Computed values

formula, system, method, remark, result
clean Mo(110), "inhibitor layer of C6H6 (bound by C6H6 → C6H5* + ½ H2), supercell area of 1.54 nm²", r2SCAN+rVV10, this method missed its lab check on layers' densities and losses, "areal density at saturation (limit: no sites left, or further molecules bound more than 2.0 eV less strongly than the first) 2.6 molecules per nm²"
"indium zinc oxide (amorphous, 2 In per 1 Zn)", "O atom (bonded to 2 In and 2 Zn at 1.96 to 2.20 Å), defect-free, melt-quenched sample 1", DFT (r2SCAN), such values missed their lab check; a learned potential made the glass, NQCC C_Q for ¹⁷O -0.80 MHz; electric field gradient asymmetry parameter 0.24
"2H-MoSe2:Br (P63/mmc, 6.25% Se-site substitution, [Br] = 2.0×10²¹ cm⁻³)", "periodically doped bulk layered solid, neutral dopants, cell held at the pristine r2SCAN+rVV10 size and shape, no spin-orbit interaction", r2SCAN on r2SCAN+rVV10 geometries, not checked against measurements, rigid-band Fermi level above the CBM of the pristine host at the same electron density 0.228 eV; density of states at E_F with the host bands unperturbed and E_F shifted to give the same electron concentration 2e+22 per eV per cm³
Σ5 (310)[001] symmetric tilt grain boundary in L12 Al3Sc, -, DFT (r2SCAN), not checked against measurements, work of separation per unit area 2.34 J m-2
adlayer of NiCp on Ni/Si-terminated NiSi(111), A = 1.54 nm², optB88-vdW//rev-vdW-DF2, "not checked against measurements; a forced packing, past saturation", "ΔE_f per adsorbate at 5.2 nm^-2 vs. Ni(s), CH4(g), H2(g), mean 5.41 eV"
F-doped silicon oxide (SiOF) with 7 at.% F (amorphous Si36F8O68 model), "reaction Si-F + H2O → Si-OH + HF of one molecule with one Si-F bond, r(Si–F) = 1.58 Å, one bond selected for low E_TS, attacked Si CN = 1 (F) + 3 (O), leaving F CN = 1 (Si)", rev-vdW-DF2 on r2SCAN+rVV10 geometries, not checked against measurements; the glass is a bond-switching model, initial-state energy (molecule next to the bond) referenced to the free gas and the bare glass 0.28 eV
reaction Ta((CH3)3CNH)(NH3)* → Ta((CH3)3CNH2)(NH2)* on N-terminated ε-TaN(10-11), -, RPBE//rev-vdW-DF2, -, reaction barrier measured from the adsorbed reactant 0.66 eV
4-layer stack of InSe in AbbA BccB CaaC BccB stacking, "bottom-up stacking notation, uppercase anions", r2SCAN+rVV10, not checked against measurements, "highest valence-band energy minus the top-side vacuum energy, at 0.11 of the way from the Γ point to the K point -5.722 eV; fraction of the VBM state localized on layer 1 from the bottom 16 %; fraction of the VBM state localized on layer 2 from the bottom 35 %; fraction of the VBM state localized on layer 3 from the bottom 34 %; fraction of the VBM state localized on layer 4 from the bottom 15 %; E_CBM at Γ w.r.t. the vacuum above the top surface -4.551 eV"